{"compound": "CoSi2", "space_group": "Fm-3m", "system": "cleavage fracture along a (111) sheet of O_i defects, fluorite-type structure, 2.05 O per nm² or 1 per 4 primitive cells of the plane, neutral cell, cut between atomic planes 1.53 Å apart, with Si outermost on both sides", "method": "PBEsol on rescaled r²SCAN geometries", "remark": "not checked against measurements", "change in the relaxed work of separation per O atom (its segregation energy from the crystal to the new surface, negative if it embrittles) [eV]": -1.50, "relative change in the relaxed work of separation (from the pure crystal's) [%]": -14.3, "relaxed work of separation (both faces together) [J/m²]": 2.93}